- CO2 adsorbed on Ru(0001) precovered with 11.8 O per nm², 1.02 nm² cell: RPBE//rev-vdW-DF2 (remark: the same calculation in rev-vdW-DF2 missed its lab check on clean surfaces; it binds differently on the clean surface) E_ads − E_ads(clean surface), positive if weaker -0.27 eV
- atomic C adsorbed on Al/Sc-terminated Al3Sc(111) precovered with 13.8 Al per nm², 1.16 nm² cell: rev-vdW-DF2 (remark: this method missed its lab check on clean surfaces; an adsorbed atom has sunk below the surface) E_ads − E_ads(clean surface), positive if weaker 0.00 eV
- SiH2Cl adsorbed on Si-terminated tetragonal MoSi2(112) precovered with 12.1 O per nm², 1.24 nm² cell: optB88-vdW//rev-vdW-DF2 (remark: the same calculation in rev-vdW-DF2 missed its lab check on clean surfaces; the surface itself rearranges; an adsorbed state may be short-lived; the layer has a lower arrangement that the search missed; may include a further rebuilding of the surface) E_ads − E_ads(clean surface), positive if weaker 0.46 eV
- atomic O adsorbed on Ir(111) precovered with 5.0 O per nm², 1.61 nm² cell: rev-vdW-DF2 (remark: this method missed its lab check on clean surfaces; the clean surface's cell may differ in width) E_ads − E_ads(clean surface), positive if weaker 0.32 eV
- Ni(cyclo[CCHCHCHCH]) adsorbed on Al/Ni-terminated NiAl(110) precovered with 3.2 I per nm², simulation cell of 0.94 nm² in the surface plane: r²SCAN+rVV10//rev-vdW-DF2 (remark: the same calculation in rev-vdW-DF2 missed its lab check on clean surfaces; it binds differently on the clean surface) E_ads − E_ads(clean surface), positive if weaker -0.31 eV
- Co(tmeda)Cl adsorbed on Co/Si-terminated CoSi(100) precovered with 16.6 Si per nm², 1.56 nm² cell, tmeda: tetramethylethylenediamine: r²SCAN+rVV10//rev-vdW-DF2 (remark: the same calculation in rev-vdW-DF2 missed its lab check on clean surfaces; an adsorbed state may be short-lived; the slab's lower magnetic state isn't used; it binds differently on the clean surface) E_ads − E_ads(clean surface), positive if weaker 0.12 eV
- MoCl5* on C2H5-precovered Mo(110), 3.6 C2H5 nm⁻², simulation cell of 1.12 nm² in the surface plane: rev-vdW-DF2 (remark: this method missed its lab check on clean surfaces; the layer rearranges into a higher form than its reference, and a lower one may exist; it may split as it lands; an adsorbed state may be short-lived) E_ads − E_ads(clean surface), positive if weaker 0.54 eV
- atomic Si adsorbed on Ni/Si-terminated NiSi(111) precovered with 2.6 Si per nm², simulation cell of 1.54 nm² in the surface plane: rev-vdW-DF2 (remark: this method missed its lab check on clean surfaces; the clean surface's cell may differ in width) E_ads − E_ads(clean surface), positive if weaker 0.84 eV
- cyclo[CCHCHCHCH] adsorbed on Si-terminated C54-TiSi2(111) precovered with 8.8 Si per nm², simulation cell of 1.36 nm² in the surface plane: r²SCAN+rVV10//rev-vdW-DF2 (remark: the same calculation in rev-vdW-DF2 missed its lab check on clean surfaces; the surface itself rearranges) E_ads − E_ads(clean surface), positive if weaker 0.19 eV
- Rh(C2H4)2(acac) adsorbed on Rh(211) precovered with 11.2 B per nm², 1.78 nm² cell, acac: acetylacetonate: optB88-vdW//rev-vdW-DF2 (remark: the same calculation in rev-vdW-DF2 missed its lab check on clean surfaces; it binds differently on the clean surface) E_ads − E_ads(clean surface), positive if weaker -0.04 eV
- AlH3(N(CH3)3) adsorbed on Al-terminated θ-CuAl2(001) precovered with 1.1 acac per nm², 1.83 nm² cell, acac: acetylacetonate: rev-vdW-DF2 (remark: this method missed its lab check on clean surfaces; the clean surface's cell may differ in width) E_ads − E_ads(clean surface), positive if weaker 0.10 eV
- atomic N adsorbed on Si-terminated CoSi2(111) precovered with 5.4 SiCl per nm², 1.12 nm² cell: RPBE//rev-vdW-DF2 (remark: the same calculation in rev-vdW-DF2 missed its lab check on clean surfaces; the surface itself rearranges) E_ads − E_ads(clean surface), positive if weaker 0.25 eV